Computed values

Formula & Space group & Theory & Mean bond length between the Hf site and its 15 nearest neighbours [Å] \\
\hline
TiHfCo2Si2 & P21/m & DFT (PBE) & 2.915 \\